DFT results

| crystal | symmetry | method | result |
|---|---|---|---|
| monoclinic Na₂Gd₂MgSi₄O₁₂F₂ | P2₁/c | r²SCAN | absolute value of the nuclear quadrupole coupling constant of gadolinium 523 MHz; highest NQR transition frequency for Gd 271 MHz; V_zz(Mg) 0.48 ×10²¹ V/m²; EFG asymmetry parameter η at the Mg site 0.58; absolute value of the nuclear quadrupole coupling constant of magnesium 2.29 MHz; highest NQR transition frequency for Mg 0.651 MHz |
| orthorhombic Ti₃Ir₂Cu | Cmmm | r²SCAN | absorptive part of the interband relative permittivity at 0.5 eV 45; absorptive part of the interband relative permittivity at 0.75 eV 40; absorptive part of the interband relative permittivity at 1 eV 39; absorptive part of the interband relative permittivity at 1.25 eV 40; absorptive part of the interband relative permittivity at 1.5 eV 33; absorptive part of the interband relative permittivity at 2 eV 20 |
| orthorhombic metaarsenous acid | Pna2₁ | r2SCAN+rVV10 | hole mass parallel to the c-axis 1.2 m_0; hole mass along the a-axis 2.3 m_0; b-axis hole effective mass 3.2 m_0 |
| orthorhombic CaMg₇Cu₅ | Imm2 | r²SCAN | absorptive part of the interband relative permittivity at 0.5 eV 134; absorptive part of the interband relative permittivity at 0.75 eV 64; absorptive part of the interband relative permittivity at 1 eV 45; absorptive part of the interband relative permittivity at 1.25 eV 22; absorptive part of the interband relative permittivity at 1.5 eV 12; absorptive part of the interband relative permittivity at 2 eV 7.4 |